Calculated properties

1. tetragonal Sc3Pd2Ni in P4/mmm, O_i^×, calculated in a cell of 24 atoms: HSE06 electronic density of states near the Fermi level (within about 0.4 eV) 0.475 states/eV per atom
2. hexagonal Nb2Mn3Rh in P63/mmc: MS-B86bl electronic density of states near the Fermi level (within about 0.4 eV) 1.025 states/eV per atom
3. monoclinic Mg3TlInGa3 in C2: WC electronic density of states near the Fermi level (within about 0.4 eV) 0.384 states/eV per atom
4. triclinic Ag7In3 in P-1, V_Ag^× (site 4 of 4), calculated in a cell of 30 atoms: r²SCAN electronic density of states near the Fermi level (within about 0.4 eV) 0.287 states/eV per atom
5. triclinic InAg8Te6 in P1, small pair separation: HISS electronic density of states near the Fermi level (within about 0.4 eV) 0.211 states/eV per atom
6. HfTaN2 in P-3m1, Ti substituting for Hf, 1 in 9: HSE06 electronic density of states near the Fermi level (within about 0.4 eV) 0.343 states/eV per atom
7. Sc2HfP2 in P4/mbm, Te substituting for P, 1 in 16: HSE06 electronic density of states near the Fermi level (within about 0.4 eV) 0.542 states/eV per atom
8. orthorhombic Cu3AsTe4 in Pmn21, Pb_As, sublattice concentration 1/4: BEEF-vdW electronic density of states near the Fermi level (within about 0.4 eV) 0.458 states/eV per atom
9. hexagonal Ti2FeAl3 in P63/mmc: PBEsol+SOC electronic density of states near the Fermi level (within about 0.4 eV) 1.038 states/eV per atom, highest spin moment of any atom 0.045 μB
10. cubic Nb3Ru in Fm-3m, H_i^×, calculated in a cell of 32 atoms: AM05 electronic density of states near the Fermi level (within about 0.4 eV) 0.579 states/eV per atom
11. orthorhombic Mn3Co4Ni5 in Amm2, V_Mn^× (next to 6 Co and 6 Ni), calculated in a cell of 24 atoms: PBEsol electronic density of states near the Fermi level (within about 0.4 eV) 1.526 states/eV per atom, spin polarisation in the vicinity of the Fermi level 7.11 %, M_tot per cell 24.85 μB, highest spin moment of any atom 2.446 μB
12. monoclinic Rh3IrGe4 in Pm: HSEsol electronic density of states near the Fermi level (within about 0.4 eV) 0.361 states/eV per atom
13. Nb3WV2C6 in Pm: r2SCAN+SOC electronic density of states near the Fermi level (within about 0.4 eV) 0.432 states/eV per atom
14. SrPd4Si in Pmma, neutral Si vacancy, 24-atom cell: r²SCAN electronic density of states near the Fermi level (within about 0.4 eV) 0.422 states/eV per atom
15. orthorhombic MgIrLi2 in Fmmm: WC electronic density of states near the Fermi level (within about 0.4 eV) 0.431 states/eV per atom
16. NbWS3Se, 2D sheet: GFN1-xTB (tight binding) electronic density of states near the Fermi level (within about 0.4 eV) 0.594 states/eV per atom
17. Ti3Ir2Sn3 in P-62m, Sc substituting for Ti, 1 in 9: r2SCAN+SOC electronic density of states near the Fermi level (within about 0.4 eV) 0.665 states/eV per atom
18. trigonal Hf2ZrS4Te2 in P3m1, Hf_Zr^×, calculated in a cell of 36 atoms: SOGGA electronic density of states near the Fermi level (within about 0.4 eV) 0.239 states/eV per atom
19. trigonal Pt3TeS2Se3 in P3m1, Se_i^×, calculated in a cell of 36 atoms: r2SCAN+D3(BJ) electronic density of states near the Fermi level (within about 0.4 eV) 0.229 states/eV per atom
20. monoclinic NbMo3As6 in Cm, Nb_Mo^× (next to 6 As), calculated in a cell of 30 atoms: optB88-vdW electronic density of states near the Fermi level (within about 0.4 eV) 0.445 states/eV per atom
21. trigonal Cu2Al3 in P-3m1: mBEEF electronic density of states near the Fermi level (within about 0.4 eV) 0.250 states/eV per atom
22. trigonal HfNb2VN4 in P3m1, v_N^× (next to 3 Hf and 3 Nb), calculated in a cell of 32 atoms: WC electronic density of states near the Fermi level (within about 0.4 eV) 0.397 states/eV per atom
23. trigonal TaSi2 in P3112, Ru_Ta, sublattice concentration 1/9: SCAN+rVV10 electronic density of states near the Fermi level (within about 0.4 eV) 0.262 states/eV per atom
24. MgTi5Ni6 in C2/m, neutral Mg-on-Ti antisite (site 3 of 3), 24-atom cell: PBEsol electronic density of states near the Fermi level (within about 0.4 eV) 0.888 states/eV per atom